Calculated properties

With DFT-r2SCAN, we obtain for orthorhombic La2Cu2Al (No. 71) (remark: metallic, and in good metals electrons carry most of the heat) a Pugh's ductility index (B/G) of 3.51, a longitudinal sound velocity of 3.48 km s⁻¹, a shear wave velocity of 1.58 km s⁻¹, a mean sound velocity vm of 1.78 km s⁻¹, a ΘD of 188 K and an amorphous limit of the lattice thermal conductivity of 0.46 W/(m·K).
With DFT-r2SCAN, we obtain for hexagonal ordered Nb2Ga0.5Al0.5C (No. 187) (remark: metallic, and in good metals electrons carry most of the heat) a Pugh's ductility index (B/G) of 1.60, a longitudinal sound velocity of 6.98 km s⁻¹, a shear wave velocity of 4.08 km s⁻¹, a mean sound velocity vm of 4.52 km s⁻¹, a ΘD of 552 K and an amorphous limit of the lattice thermal conductivity of 1.4 W/(m·K).
With r²SCAN+rVV10, we obtain for triclinic C10H10N2O8S2Zn (No. 2) a Pugh's ductility index (B/G) of 2.21, a longitudinal sound velocity of 4.14 km s⁻¹, a shear wave velocity of 2.20 km s⁻¹, a mean sound velocity vm of 2.45 km s⁻¹, a ΘD of 339 K and an amorphous limit of the lattice thermal conductivity of 1.0 W/(m·K).
With DFT-r2SCAN, we obtain for tetragonal BaSrNbO4 (No. 107) (remark: metallic, and in good metals electrons carry most of the heat) a Pugh's ductility index (B/G) of 2.15, a longitudinal sound velocity of 6.00 km s⁻¹, a shear wave velocity of 3.22 km s⁻¹, a mean sound velocity vm of 3.59 km s⁻¹, a ΘD of 430 K and an amorphous limit of the lattice thermal conductivity of 1.1 W/(m·K).
With DFT-r2SCAN, we obtain for tetragonal Ba2Au4InSi3 (No. 115) (remark: metallic, and in good metals electrons carry most of the heat) a Pugh's ductility index (B/G) of 2.51, a longitudinal sound velocity of 3.63 km s⁻¹, a shear wave velocity of 1.85 km s⁻¹, a mean sound velocity vm of 2.07 km s⁻¹, a ΘD of 219 K and an amorphous limit of the lattice thermal conductivity of 0.51 W/(m·K).
With DFT-r2SCAN, we obtain for monoclinic Zr2NiSi2 (No. 12) (remark: metallic, and in good metals electrons carry most of the heat) a Pugh's ductility index (B/G) of 1.89, a longitudinal sound velocity of 6.73 km s⁻¹, a shear wave velocity of 3.75 km s⁻¹, a mean sound velocity vm of 4.18 km s⁻¹, a ΘD of 493 K and an amorphous limit of the lattice thermal conductivity of 1.2 W/(m·K).
With DFT-r2SCAN, we obtain for monoclinic Ba2Ga2Al (No. 12) (remark: metallic, and in good metals electrons carry most of the heat) a Pugh's ductility index (B/G) of 1.64, a longitudinal sound velocity of 3.36 km s⁻¹, a shear wave velocity of 1.95 km s⁻¹, a mean sound velocity vm of 2.16 km s⁻¹, a ΘD of 208 K and an amorphous limit of the lattice thermal conductivity of 0.42 W/(m·K).
Calculations on orthorhombic Y3RhIr2ZnIn2 (No. 38) with DFT-r2SCAN (remark: metallic, and in good metals electrons carry most of the heat) yield a Pugh's ductility index (B/G) of 3.14, a longitudinal sound velocity of 4.15 km s⁻¹, a shear wave velocity of 1.96 km s⁻¹, a mean sound velocity vm of 2.21 km s⁻¹, a ΘD of 240 K and an amorphous limit of the lattice thermal conductivity of 0.60 W/(m·K).